Computed values

When gaseous BCl2(NEtMe)⁻ (doublet, anion of: dichloro(ethylmethylamino)borane) is calculated with ωB97X-D3(BJ) (remark: the ion is at best metastable), the r(B-Cl) (center to ligand) is 1.889 Å, the r(B-N) is 1.484 Å, the chlorine–boron–chlorine angle is 110 deg and the θ(Cl–B–N) is 113 deg. When an O atom (bonded to 2 Ga and 1 Zn at 1.84 to 2.00 Å) in Ga-Zn-O in the amorphous phase (Ga:Zn at. ratio 1:1) (defect-free, quenched sample 1) is calculated with r²SCAN with semicore states (remark: such values missed their lab check; a learned potential made the glass), the ¹⁷O quadrupolar coupling constant C_Q is 5.75 MHz. When SiCl3OCH(CH3)2(ads) → CH3CH(CH3)O(ads) + SiCl3(ads) on C49-TiSi2(021) (Si termination, a < c < b) is calculated with rev-vdW-DF2 (remark: a lower path, on which other bonds change too, may exist), the O-Si bond length in the transition state (breaking bond) is 1.84 Å, the abs(ν_imag) at the TS, rigid slab is 58 cm-1, the net QTAIM charge on the adsorbate in the transition state is -0.56 e and the zero-point energy correction to the forward activation energy is -0.04 eV. When an O atom (in ClMoO2; bonded to Mo) of the adsorbed product of the step MoO2Cl2 → MoO2Cl* + Cl* on clean rutile SnO2(110) (coverage 0.78 per nm²) is calculated with r²SCAN ΔSCF on r²SCAN+rVV10 geometries (remark: not checked against measurements; the product may have lower forms; less sure, as electrons probably drifted into a level that the hole pulls down), the O 1s core-electron binding energy shift (ΔCEBE) relative to O bound to Mo in an isolated MoO2Cl2 molecule is -0.83 eV and the final-state effect on the O 1s core-electron binding energy shift from O bonded to Mo in gaseous MoO2Cl2 is -1.59 eV. When gaseous CHF2O (name: difluoromethoxy radical) is calculated with ωB97M-V//ωB97X-D3(BJ), the oxygen 2p content of the orbital containing the added electron in the relaxed negative ion is 74 %, the hydrogen 1s content of the orbital containing the added electron in the relaxed negative ion is 12 %, the fluorine 2p content of the orbital containing the added electron in the relaxed negative ion is 10 % and the r_rms (added-electron orbital, anion at its optimized geometry) is 1.3 Å. When 3C-SiC (F-43m) with Te on 1.56% of the C sites (7.6×10²⁰ cm⁻³) (periodic array of neutral dopants, at the undoped r2SCAN lattice) is calculated with r2SCAN (remark: not checked against measurements), the change in the Fermi level's height above the CBM on including SOC (rigid bands of the undoped host filled with as many electrons) is 0.000 eV. We ran rev-vdW-DF2//r²SCAN+rVV10 on the reaction 1/2 N2(g) → N(surface) on N/NiAl(110) with 13.0 N atoms nm⁻² adsorbed on the originally clean surface (0.92 nm² cell) (remark: r2SCAN+rVV10 missed its lab check; a rebuilt layer, which a real surface needn't reach) and found that its ΔE_r averaged over coverage from 0 to this value is -0.58 eV and its avg. reaction energy, initial coverage 8.7 nm⁻², final coverage as stated is -0.99 eV. We ran PBEsol on a single Ti adatom on TiN(111), with a full layer of O in the places of the next N (unreacted with the surface) (remark: the same calculation in r2SCAN+rVV10 missed its lab check; an idealized termination) and found that its adatom binding energy E_b, free-atom reference (positive = bound) is 6.33 eV. When SF6 on AlN(0001) terminated by a 3:1 mix of NH2 and NH3 on the top Al atoms (coverage 1.00 per nm², intact) is calculated with HSE06-D3//r²SCAN+rVV10 (remark: not checked against measurements; the slab has an unscreened polarization field), the adsorbate binding energy E_b (more negative = stronger binding) is -0.21 eV. When the gas-phase reaction TaF(OH)4 → Ta(OH)4 + F is calculated with CCSD(T)//PBE0-D3(BJ), the ΔH_diss(298 K) of the bond is 606.5 kJ mol⁻¹. When gaseous YCp⁺ (doublet, cation of: (cyclopentadienyl)yttrium) is calculated with ωB97X-D3(BJ), the r(Y-C) (center to ligand) is 2.521 Å. We ran LAK ΔSCF on r²SCAN geometries on an O atom (neighbours Ga at 1.83 Å (which has 4 O), In at 2.13 Å (5 O), In at 2.16 Å (5 O)) in a-InGaZnO (In:Ga:Zn = 2:1:1) (defect-free, quenched sample 7) (remark: not checked against measurements; a learned potential made the glass) and found that its O 1s binding energy relative to the average for oxygen in the defect-free film is -0.09 eV.